First-principles data

| Compound | Case | Functional | Remark | Result |
|---|---|---|---|---|
| cubic SrN₂O₆(111) grown on cubic Li₂Se(111) | - | r2SCAN+rVV10 | - | separation work 0.25 J/m²; shortest film–substrate distance 1.98 Å; interface dipole (ID) 0.14 eV |
| Cu3Au-type HfIr₃(100) grown on tetragonal Hg₂GeSe₄(001) | - | r2SCAN+rVV10 | - | shortest film–substrate distance 2.46 Å; interface dipole (ID) -0.12 eV |
| IrO₂/CdSe(0001) | - | r2SCAN with HSE06 band edges | this method failed a lab check: a barrier's change between two contacts on one III–V crystal; this method failed a lab check: a barrier's change between two nitrides or other such compounds on Si or Ge | n-type Schottky barrier height 0.17 eV; p-type Schottky barrier height 1.24 eV |
| crystalline TaTi/a-Al₂O₃ gate stack, with 2 interfacial O atoms per nm² | - | DFT (r2SCAN) | a learned potential made the glass | work function of the separated electrode 4.290 eV; ideal work of separation with unrelaxed surfaces 3.568 J/m² |
| In0.25Al0.3125Ga0.4375N/In0.0625Al0.625Ga0.3125N on ZnO(0001) | - | HSE06 + spin-orbit coupling | this method failed a lab check: barrier for holes | VBO (In₀.₂₅Al₀.₃₁₂₅Ga₀.₄₃₇₅N − In₀.₀₆₂₅Al₀.₆₂₅Ga₀.₃₁₂₅N) 0.273 eV |
| O interstitial at the TiSi/Si interface with TiSi(001) ∥ Si(111) | 1.95×10¹⁴ cm⁻² | hybrid DFT (HSE06) | this method puts another site lower; an idealized interface; the same calculation in r2SCAN failed its lab check | Schottky barrier height for electrons, φBn 0.29 eV; p-type SBH 0.86 eV |
| TiCo₃/Si(111) | - | DFT (r2SCAN) | - | interfacial energy γ 0.25 J/m² |
| W(110) on a Sr-terminated SrHfO₃(101) (orthorhombic perovskite structure) substrate | - | r2SCAN+rVV10 | - | interface spacing 2.40 Å |